formula; system; theory; remark; ¹⁷O quadrupolar coupling constant C_Q [MHz]
a-InGaZnO (In:Ga:Zn = 1:2:1); "O atom (bonded to 2 In and 1 Ga; 2.40 Å from the defect) at an O vacancy (charge 0; the missing O was bonded to 3 Ga; nearest metals Ga at 1.6 Å, Ga at 1.8 Å, Ga at 2.4 Å, Zn at 2.7 Å and Ga at 3.5 Å)"; LAK on r2SCAN geometries; "such values missed their lab check; a learned potential made the glass"; 4.66
a-InGaZnO4 cooled at a rate of 270 × 10¹² K/s; O atom (bonded to 2 Ga and 1 Zn at 1.87 to 2.00 Å), pristine, quenched model 3; HSE06 on r2SCAN geometries; "such values missed their lab check; a learned potential made the glass"; 5.67
In-Zn-O in the amorphous phase (In:Zn at. ratio 2:1); "O atom (bonded to 3 In; to 4 In without the defect; 3.12 Å from the defect) at an O vacancy holding one H (charge +1; as H on metal; the missing O was bonded to 4 In; nearest metals In at 2.1 Å, In at 2.2 Å, In at 2.6 Å, In at 3.0 Å and In at 3.5 Å)"; HSE06 on r2SCAN geometries; "such values missed their lab check; a learned potential made the glass; the sign means little, as η is near 1"; 3.37